First-principles data

Within PET-MAD-S 1.6 (machine-learned potential), YSc [P-6m2] (+1.2% biaxial strain in the (0001) plane) is found to have a volume per atom of 30 Å³/atom. Within CHGNet 0.3.0 (machine-learned potential), monoclinic AuCu3Sn4 [C2/m] (+1.6% biaxial strain in the (001) plane) is found to have a volume per atom of 21 Å³/atom.